Simulation summary

With r2SCAN+U, we obtain for KMn(HCO2)3 [C2/c] an average Bader volume per K atom of 19.9 Å³, an average Bader volume per Mn atom of 10.2 Å³, an average Bader volume per H atom of 6.8 Å³, an average Bader volume per C atom of 6.2 Å³ and an average Bader volume per O atom of 16.9 Å³.
Calculations on C12H8F12I2N2 [P-1] with r2SCAN+rVV10 yield a hole band mass in a direction inclined at 9° to [100] of 20 m_e and a hole effective mass at 22° from [011] of 47 m_e.